As2Se3 (amorphous), reaction As-Se + HF → As-F + H-Se of one molecule with one As-Se bond, at one 2.4 Å bond picked as typical, with the attacked As bonded to 3 Se, and the leaving Se to 2 As at an angle of 106° to the bond by PBE0-D3(BJ) on r2SCAN+rVV10 geometries (remark: the same calculation in r2SCAN+rVV10 missed its lab check on reaction energies; a learned potential made the glass) -> reaction energy relative to the gas-phase molecule and the pristine glass (negative = exothermic) 0.52 eV
low-cristobalite SiO2(101) (single-silanol coverage: 4.9 nm⁻²), band of the Hf-N stretch of N bonded to two C, Hf and Zn (mixed with the skeletal bend at N bonded to two C, Hf and Zn; skeletal bend at Zn bonded to N and three O; one mode per cell) at the reacting site after the step Zn-O-H* + Hf(NMe2)4 → Zn-O-Hf(NMe2)3* + HNMe2 (earlier: ZnMe2 binds at O-H and loses Me as CH4, then H2O replaces the grafted group's Me with OH, releasing CH4), 1.6 nm² cell by rev-vdW-DF2 (remark: the product may have lower forms) -> average length of the stretching bonds 2.186 Å